The initial uptake of pentakis(dimethylamido)tantalum with no inhibitor on bare Cu(111) versus amorphous Si3N4 with 4.3 NH2 and 4.3 NH per nm² (under 10 Pa of precursor) was studied in transition-state theory on optB88-vdW//r2SCAN+rVV10 (no better than guessing on published processes) (remark: r2SCAN+rVV10 missed its lab check on sticking probabilities; first steps on ideal surfaces, not a film's selectivity; one patch of a glass that a learned potential made; the slab has a lower form; this approach missed its lab check on selectivity; uptake on Cu(111) may be too high), where its log10[uptake rate on Cu(111) / uptake rate on Si3N4] at 150 °C equals 0.5, its log10[uptake rate on Cu(111) / uptake rate on Si3N4] at 250 °C equals 1.6 and its log10[uptake rate on Cu(111) / uptake rate on Si3N4] at 350 °C equals 2.1.